(111) surface of silicon with one H atop every top-layer Si atom, etch step (*Si)SiH(OH)2 + HF(g) + H2O(g) → *SiH + H2O(g) + SiHF(OH)2(g) (HF breaking the last Si-Si back bond, with H2O as the proton's relay), surface unit cell of 1.15 nm² | transition-state theory on ωB97M-V//r²SCAN+rVV10 with a CCSD(T) cluster correction (remark: r2SCAN+rVV10 missed its lab check on barriers; a lower path may exist) | log10 of the rate constant (s⁻¹) from the adsorbed state at 25 °C -21.1 | log10 of the rate constant (s⁻¹) from the adsorbed state at 250 °C -7.1 | log10 of the rate constant (s⁻¹) from the adsorbed state at 600 °C 0.3
β-Si₃N₄(0001) bearing 6.0 NH₂ groups and 6.0 NH groups per nm², reaction N-MoF5* + NH3 + NH3 → N-MoF4(NH2)* + NH3·HF (co-reactant's ligand exchange; following N-H* + MoF6 → N-MoF5* + HF; the grafted Mo is bonded to one N of the surface; one surface proton has also moved), surface cell area 1.50 nm² | transition-state theory on HSE06-D3(BJ)//r²SCAN+rVV10 (remark: r2SCAN+rVV10 missed its lab check on barriers; the products lie above the transition state; the relay never takes the proton) | log10 of the rate constant in s⁻¹ from the adsorbed state at 100 °C 1.5 | log10 of the rate constant in s⁻¹ from the adsorbed state at 200 °C 3.6 | log10 of the rate constant in s⁻¹ from the adsorbed state at 300 °C 5.0 | log10 of the rate constant in s⁻¹ from the adsorbed state at 400 °C 6.0
α-cristobalite SiO₂(101) with 4.9 Q3 silanols (single Si-OH) per nm², reaction O-Hf(OEt)3* → O-Hf(OH)(OEt)2* + CH2=CH2 (alkene elimination; following O-H* + Hf(OEt)4 → O-Hf(OEt)3* + EtOH; the grafted Hf is bonded to one O and one OH of the surface), surface cell area 1.63 nm² | transition-state theory on RPBE//r²SCAN+rVV10 (remark: not checked against measurements) | log10 k_int (k_int in s⁻¹, from an intermediate) at 100 °C -12.2 | log10 k_int (k_int in s⁻¹, from an intermediate) at 200 °C -6.9 | log10 k_int (k_int in s⁻¹, from an intermediate) at 300 °C -3.4 | log10 k_int (k_int in s⁻¹, from an intermediate) at 400 °C -0.9
Si(110) surface with all other surface sites capped by H, reaction SiHCl3(g) → SiHCl2* + Cl* (dissociative adsorption) at two bonded surface atoms (bare Ge and bare Ge), surface cell area 1.25 nm² | transition-state theory on HSE06-D3(BJ)//r²SCAN+rVV10 (remark: r2SCAN+rVV10 missed its lab check on barriers) | log10 of the rate constant in s⁻¹ from the adsorbed state at 800 °C 9.6 | log10 of the rate constant in s⁻¹ from the adsorbed state at 1000 °C 9.9
hydroxylated α-Al₂O₃(0001) with 15.3 bridging OH/nm², reaction O-H* + O-Si(OEt)3* → (O)2Si(OEt)2* + EtOH (later ligand exchange; following O-H* + Si(OEt)4 → O-Si(OEt)3* + EtOH; the grafted Si is bonded to one O of the surface), surface cell area 1.37 nm² | transition-state theory on ωB97M-V//r²SCAN+rVV10 (remark: r2SCAN+rVV10 missed its lab check on barriers) | log k (base 10, s⁻¹), 100 °C -3.8 | log k (base 10, s⁻¹), 200 °C -0.4 | log k (base 10, s⁻¹), 300 °C 1.8 | log k (base 10, s⁻¹), 400 °C 3.3
Ge(100)-(2×1), OH + H on every dimer, non-alternating (all OH on the same side of the dimer row), reaction O-H* + Ti(OiPr)4 → O-Ti(OiPr)3* + iPrOH (first ligand exchange), surface cell area 1.28 nm² | transition-state theory on HSE06-D3(BJ)//r²SCAN+rVV10 (remark: r2SCAN+rVV10 missed its lab check on barriers; crowded by its periodic images; the products lie above the transition state) | log10 of the rate constant in s⁻¹ from the adsorbed state at 100 °C 9.2 | log10 of the rate constant in s⁻¹ from the adsorbed state at 200 °C 10.0 | log10 of the rate constant in s⁻¹ from the adsorbed state at 300 °C 10.4 | log10 of the rate constant in s⁻¹ from the adsorbed state at 400 °C 10.8